compound, symmetry, system, functional, remark, surface energy [J/m²]
LaSc5Zn4 intermetallic, "P4/mmm, tetragonal", "(101) facet, film thickness 13.1 Å", HSE06, doubtful: it includes the strain energy of another functional's geometry, 1.37